Formula, System, Method, Remark, Result
B-decorated Σ5 (310)[001] symmetric tilt GB in face-centred cubic Cu, "at interstitial sites, 1.24 atoms nm⁻² of solute", PBEsol + Landauer transport, the same calculation in r2SCAN missed its lab check on pure metals' clean boundaries; may not be converged, increase in resistance-area product over the clean boundary 0.018 fΩ m²; AR 0.169 fΩ m²; 1 − T̄ (T̄ = mean electron transmission probability) 16.3 %; Landauer conductance per unit cross-sectional area 0.9610 ×10¹⁵ S/m²
interstitial H at the (10 -6 -4 1)/(8 -6 -2 -9) asymmetric grain boundary (70°) of hcp Ru, "MLFF-screened site, rank 102 out of 112 counting from the most stable, areal solute concentration 0.99 atoms/nm²", PBEsol + Landauer transport, the same calculation in r2SCAN missed its lab check on pure metals' clean boundaries, increase in resistance-area product over the clean boundary 0.058 fΩ m²; AR 0.821 fΩ m²; 1 − T̄ for electrons incident from the (10 -6 -4 1) grain (T̄ = mean transmission probability) 53.5 %; 1 − T̄ for electrons incident from the (8 -6 -2 -9) grain (T̄ = mean transmission probability) 59.1 %; Landauer conductance per unit cross-sectional area 0.6862 ×10¹⁵ S/m²
Ti_Al substitution at the Σ5 (310)[001] STGB in Cu3Au-type Al3Sc, with 0.95 solute atoms per square nanometre, LDA + Landauer transport, the same calculation in r2SCAN missed its lab check on pure metals' clean boundaries; what a magnetic solute adds depends strongly on the functional; the functionals differ on the solute's moment; may not be converged; its magnetic state is unsure, increase in resistance-area product over the clean boundary 0.12 fΩ m²; AR 1.88 fΩ m²; 1 − T̄ (T̄ = mean electron transmission probability) 52.2 %; Landauer conductance per unit cross-sectional area 0.2773 ×10¹⁵ S/m²
S in bcc Mo (at the Σ13 (510)[001] STGB), "at interstitial sites, 1.32 atoms nm⁻² of solute", r²SCAN + Landauer transport, this method missed its lab check on pure metals' clean boundaries; may not be converged, increase in resistance-area product over the clean boundary 0.069 fΩ m²; AR 0.657 fΩ m²; 1 − T̄ (T̄ = mean electron transmission probability) 44.8 %; Landauer conductance per unit cross-sectional area 0.6812 ×10¹⁵ S/m²
B at the Σ7 (321)[-111] symmetric tilt grain boundary in fcc Ir, "interstitial, 1.21 solute atoms per nm²", LAK + Landauer transport, the same calculation in r2SCAN missed its lab check on pure metals' clean boundaries; may not be converged, increase in resistance-area product over the clean boundary -0.063 fΩ m²; AR 0.754 fΩ m²; 1 − T̄ (T̄ = mean electron transmission probability) 59.8 %; Landauer conductance per unit cross-sectional area 0.7929 ×10¹⁵ S/m²
Ti impurity in the coherent twin boundary (Σ3 [1-10](111) symmetric tilt) of FCC Rh, "replacing Rh, 3.2 solute atoms per nm²", r²SCAN + Landauer transport, this method missed its lab check on pure metals' clean boundaries; may not be converged, increase in resistance-area product over the clean boundary 0.179 fΩ m²; AR 0.253 fΩ m²; 1 − T̄ (T̄ = mean electron transmission probability) 35.8 %; Landauer conductance per unit cross-sectional area 1.419 ×10¹⁵ S/m²
interstitial H at the (011) twin boundary in MnP-type NiSi, 1.51 solute atoms per nm², r²SCAN + Landauer transport, this method missed its lab check on pure metals' clean boundaries; may not be converged, increase in resistance-area product over the clean boundary -0.010 fΩ m²; AR 1.83 fΩ m²; 1 − T̄ (T̄ = mean electron transmission probability) 50.8 %; Landauer conductance per unit cross-sectional area 0.2773 ×10¹⁵ S/m²